Simulation summary

[r2SCAN] Ga2B3 in Cmmm: theoretical density = 4.44 g/cm^3, energy relative to competing phases = 300 meV atom⁻¹, cohesive energy E_c = 4.55 eV/atom, density of states at the Fermi level = 0.19 per eV per atom
[r²SCAN+rVV10] monoclinic Cr₂NbN₂ in C2/m, #12: theoretical density = 6.72 g/cm^3, cohesive energy E_c = 5.40 eV/atom, density of states at the Fermi level = 0.349 per eV per atom
[r²SCAN+rVV10] orthorhombic PtSc₂S₄ in Cmmm, #65: enthalpy of formation = -1.56 eV/atom
[HSE06] rhombohedral Sn₄GeS₁₀ in R3̄m, #166: computed direct band gap = 1.41 eV